First-principles data

beta-niobium hemicarbide (P-31m), (11-22) surface plane by DFT (r2SCAN) -> work function Φ 3.68 eV
Zr2Pd9Hg (P4/mmm) by DFT (r2SCAN) -> density ρ 11.53 g cm⁻³, energy above the convex hull of competing phases -11 meV atom⁻¹, energy of cohesion 4.72 eV/atom, total DOS at the Fermi energy 0.27 per eV per atom
Y2HfCu4Ge4 (Imm2) by DFT (r2SCAN) -> average energy of a set of vacancies 1.02 eV
Ag2HgSnSe3S (Cm), (010) surface plane by r²SCAN+rVV10 -> surface energy per unit area 0.45 J m-2
AgIn3As2Te2 (P-4m2), interstitial cobalt (Co_i) by the study of a defect (r²SCAN+rVV10, against HSE06's band edges) -> defect formation enthalpy at mid-gap E_F under the growth conditions most favourable to the defect 1.88 eV, formation energy of the interstitial with the Fermi level at midgap, referenced to the pure element 1.46 eV
neodymium orthoantimonate (NdSbO4) (C2/c), (010) surface plane by DFT (r2SCAN) (remark: 4f levels left out) -> VBM depth below vacuum 7.22 eV
Mn2Fe3Al4 (P-3m1), (10-13) surface by BEEF-vdW, on RPBE's structures -> O adsorption energy (BEEF-vdW) -1.41 eV
Ti3NiZn2 (P4mm) by r²SCAN+rVV10 -> density ρ 6.35 g cm⁻³, energy above the convex hull of competing phases 43 meV atom⁻¹, energy of cohesion 4.10 eV/atom, total DOS at the Fermi energy 0.53 per eV per atom